Calculated properties

Ba1 Ca4 (I4/m, #87)
functional: PBE
remark: doubtful: the average over energy may be far from the value at the Fermi level itself, and can even change the other way
density of states within about 0.4 eV of the Fermi energy: 1.343 states/eV per atom

C3 Ge1 Si4 (P$\bar{4}$3m, #215), nitrogen incorporated on the germanium sublattice, 25% N doping
functional: PBE+D3(BJ)
density of states within about 0.4 eV of the Fermi energy: 0.050 states/eV per atom